Computed values

* zirconium monosilicide (ZrSi) (#62), (010)-oriented surface: r2SCAN surface energy per unit area 1.84 J/m^2
* MgIr₃B₄ (#63): r2SCAN net magnetization 0.00 Bohr magnetons per atom